First-principles data

| compound | symmetry | system | method | remark | result |
|---|---|---|---|---|---|
| CoC2N2S2 | C2/m | sheet, 1 layer | DFT-LDA | - | net magnetic moment 0.1 μB per atom |
| NiCoSi4 | C2/m | - | r2SCAN meta-GGA | - | formation energy -0.4 eV per atom |
| ordered YTa0.5Nb0.5O4 | P2 | v_O^{×} (site 4 of 4), 24-atom cell, from the pure elements | SevenNet-l3i5 (machine-learned potential) | - | formation energy 6.1 eV |
| WNbSi4(100) slab | C2/m | 12.1 Å film | rev-vdW-DF2 | doubtful: it includes the strain energy of another functional's geometry | surface energy 2.3 J/m² |
| BeGeAs2 | R3m | - | GGA-PBE | - | density of states within about 0.2 eV of the Fermi level 0.057 states/eV per atom |
| Al5W | P6_322 | - | GGA-PBE | - | density of states within about 0.4 eV of the Fermi level 0.178 states/eV per atom |
| BiGaMg4 | R-3m | Al_Mg (10-fold site), 1 in 16 | GGA-PBEsol | - | density of states within about 0.4 eV of the Fermi level 0.211 states/eV per atom |
| GeSi2 | Imm2 | Cu_i^{×}, 30-atom cell, Ge-rich | GGA-PBEsol | doubtful: it includes the strain energy of another functional's geometry | formation energy 1.3 eV |
| Nb2CAs MAX phase | - | v_Nb^{×}, 32-atom cell, from the pure elements | r2SCAN meta-GGA | - | formation energy 3.2 eV |
| Al6Cu2NiCo | P3m1 | v_Al^{×} (next to 6 Al, 4 Cu and 1 Ni), 30-atom cell | GGA-PBEsol | - | mean outward shift of the defect site's first shell of neighbours -0.035 Å; largest shift of a host atom 0.118 Å |
| tausonite (TiSrO3) | - | v_Sr^{×}, 35-atom cell, from the pure elements | r2SCAN meta-GGA | - | formation energy 9.6 eV |
| Cs2Rb2PCl | R-3m | S_Cl, 1 in 4 | GGA-PBE | - | net spin moment of the cell 1 μB; largest spin moment on one atom 0.087 μB |